crystal, system, method, remark, result
amorphous oxide of In and Zn in the atomic ratio 1:1, "O atom (bonded to 2 In and 2 Zn; 3.07 Å from the defect) at an O vacancy (charge 0; the missing O was bonded to 2 In and 1 Zn; nearest metals Zn at 1.7 Å, In at 1.7 Å, In at 2.1 Å, In at 3.2 Å and In at 3.4 Å)", r2SCAN, not checked against measurements; a learned potential made the glass; with the core hole its sign may differ, initial-state O 1s core-level shift (CLS) from the mean O binding energy in the defect-free film 0.39 eV; initial-state chemical shift of the O 1s XPS binding energy from the same atom's defect-free value 0.16 eV
"InGaZnO4 (amorphous, low density, 5.24 g/cm³)", "O atom (neighbours Zn at 1.92 Å (which has 3 O), Zn at 1.94 Å (4 O), In at 2.08 Å (5 O); 2.77 Å from the defect) at interstitial H (charge -1; as H on metal; nearest metals Zn at 1.8 Å, In at 1.9 Å, In at 2.8 Å, Ga at 2.8 Å and In at 3.1 Å)", r2SCAN, "not checked against measurements; a learned potential made the glass; usually not the lowest form at this charge; without the cell's charged background, about 0.2 eV higher per unit of positive charge; with the core hole its sign may differ", initial-state O 1s core-level shift (CLS) from the mean O binding energy in the defect-free film -0.52 eV; initial-state chemical shift of the O 1s XPS binding energy from the same atom's defect-free value -0.88 eV
amorphous HfO2 on amorphous InGaZn4O7, model's only O atom bonded to three Ga in the amorphous InGaZn4O7 in a stack, PBEsol on HSE06 geometries, atoms' shifts narrowly missed their lab check; one small model of the interface, initial-state O 1s BE shift vs. the mean BE inside a-InGaZn4O7 0.30 eV
amorphous In-Ga-Zn oxide (In:Ga:Zn = 1:1:2), "O atom (bonded to 1 In and 2 Ga; 2.79 Å from the defect) at an O vacancy (charge 0; the missing O was bonded to 2 Ga and 1 Zn; nearest metals Ga at 1.5 Å, Ga at 1.8 Å, Ga at 3.2 Å, Zn at 3.3 Å and Zn at 3.4 Å)", r2SCAN, not checked against measurements; a learned potential made the glass; includes a lasting rearrangement of the glass; with the core hole its sign may differ, initial-state O 1s core-level shift (CLS) from the mean O binding energy in the defect-free film -0.06 eV; initial-state chemical shift of the O 1s XPS binding energy from the same atom's defect-free value 0.23 eV
amorphous indium gallium zinc oxide with an atomic ratio of In:Ga:Zn = 2:3:1, "O atom (bonded to 2 Ga and 1 Zn; 2.72 Å from the defect) at an O vacancy holding two H (charge 0; as two H on metals; the missing O was bonded to 1 In and 2 Ga; nearest metals Ga at 1.8 Å, In at 2.1 Å, Ga at 2.5 Å, Zn at 3.3 Å and Ga at 3.4 Å)", r2SCAN, not checked against measurements; a learned potential made the glass; with the core hole its sign may differ, initial-state O 1s core-level shift (CLS) from the mean O binding energy in the defect-free film -0.32 eV; initial-state chemical shift of the O 1s XPS binding energy from the same atom's defect-free value 0.23 eV
amorphous oxide of Ga and Zn in the atomic ratio 1:5, "O atom (bonded to 1 Ga and 3 Zn; to 2 Ga and 2 Zn without the defect; 2.19 Å from the defect) at an O vacancy (charge +2; the missing O was bonded to 1 Ga and 3 Zn; nearest metals Zn at 2.1 Å, Zn at 2.2 Å, Zn at 2.3 Å, Ga at 2.4 Å and Zn at 3.5 Å)", r2SCAN, "not checked against measurements; a learned potential made the glass; includes a lasting rearrangement of the glass; without the cell's charged background, about 0.2 eV higher per unit of positive charge; with the core hole its sign may differ", initial-state O 1s core-level shift (CLS) from the mean O binding energy in the defect-free film 0.44 eV; initial-state chemical shift of the O 1s XPS binding energy from the same atom's defect-free value -0.32 eV
amorphous indium gallium zinc oxide with an atomic ratio of In:Ga:Zn = 1:2:1, "O atom (bonded to 2 In and 1 Ga; 3.80 Å from the defect) at an O vacancy holding one H (charge +1; as H on metal; the missing O was bonded to 1 In and 2 Ga; nearest metals Ga at 1.8 Å, In at 1.9 Å, Ga at 2.2 Å, Ga at 3.6 Å and Ga at 3.7 Å)", r2SCAN, "not checked against measurements; a learned potential made the glass; includes a lasting rearrangement of the glass; without the cell's charged background, about 0.2 eV higher per unit of positive charge; with the core hole its sign may differ", initial-state O 1s core-level shift (CLS) from the mean O binding energy in the defect-free film -0.35 eV; initial-state chemical shift of the O 1s XPS binding energy from the same atom's defect-free value -0.07 eV
amorphous Ga-Zn oxide (Ga:Zn = 5:1), "O atom (neighbours Ga at 1.85 Å (which has 4 O), Ga at 1.87 Å (4 O), Ga at 2.03 Å (4 O); 2.97 Å from the defect) at an O vacancy (charge +2; the missing O was bonded to 3 Ga and 1 Zn; nearest metals Ga at 1.9 Å, Zn at 2.4 Å, Ga at 2.4 Å, Ga at 2.5 Å and Ga at 3.2 Å)", r2SCAN, "not checked against measurements; a learned potential made the glass; without the cell's charged background, about 0.2 eV higher per unit of positive charge; with the core hole its sign may differ", initial-state O 1s core-level shift (CLS) from the mean O binding energy in the defect-free film 0.71 eV; initial-state chemical shift of the O 1s XPS binding energy from the same atom's defect-free value 1.63 eV